DFT results

the first intermediate in the aqueous cleavage of the Si-Si bond of SiH2F-SiH3 (a cluster model of silicon) by HF2⁻ with NH4⁺ (3 further explicit waters, etchant at 1 mol/L, its parts already together, associative path; at this point: adduct) was studied in B3LYP-D4/C-PCM, where its Si–Si(leaving group) distance equals 2.349 Å.